{"formula": "4H-SiC with a nitrided SiO2 dielectric on its polar faces", "case": "C atom (bonded to 1 O at 1.42 Å and 3 Si at 1.89 to 1.95 Å; 3.2 Å from the defect's centre; 0.8 Å into the 4H-SiC from the interface at the C face (000-1) of 4H-SiC) at interstitial H (charge +1; 0.2 Å into the amorphous SiO2 from the interface at the C face (000-1) of 4H-SiC) in a stack", "xc": "hybrid DFT (HSE06)", "remark": "one small model of the interface", "intrinsic-atomic-orbital (IAO) charge of C (ground state) [e]": -0.54}